orthorhombic In3CuAu2Y2Ca in No. 38 by HISS -> calculated VBM–CBM gap 0.00 eV
PdNi in C2/m, (001) surface, 13.0 Å film by PBEsol -> net magnetization 0.53 μB/atom